Crystal	Symmetry	Case	Theory	Remark	Result
rhombohedral InGa2BAs4	R3m, rhombohedral	-	PBEsol	-	enthalpy of formation -0.01 eV atom⁻¹
cubic Y2SbTe	Fd-3m, cubic	-	LDA	-	DOS within ~0.4 eV of EF 0.397 states/eV per atom
Al5P2AsSb2	Imm2	-	r2SCAN	-	average volume per atom 24.3 Å³ per atom
monoclinic NbCrW4CN5	Pm, monoclinic	-	MACE-MPA-0 (machine-learned potential)	-	enthalpy of formation -0.36 eV atom⁻¹
orthorhombic Fe13Ga3	Amm2, orthorhombic	pressure: 5 GPa	TASK	-	total magnetic moment per atom 2.18 μ_B/atom
Rh7Sn3	C2/m	+3% uniaxial strain along [010], other dimensions held	PBEsol	-	DOS within ~0.2 eV of EF 0.748 states/eV per atom; ΔE vs. the undeformed cell 11.72 meV/atom; applied uniaxial stress (σ > 0 for tension) 7.898 GPa
monoclinic ordered PbS0.25Se0.25Te0.5	C2/m, monoclinic	-	PBEsol	-	enthalpy of formation -0.45 eV atom⁻¹
monoclinic Ca2Ru3O8	C2/m, monoclinic	-	r2SCAN	doubtful	average volume per atom 12.4 Å³ per atom